Calculated properties

A neutral missing O atom (v_O) (site 6 of 8) in monoclinic Ag₂Ta₈O₂₁ (C2/m, no. 12) (periodic cell with 31 atoms) was studied in r²SCAN, where its net spin moment of the cell equals 2.001 μB and its largest spin moment on one atom equals 0.667 μB.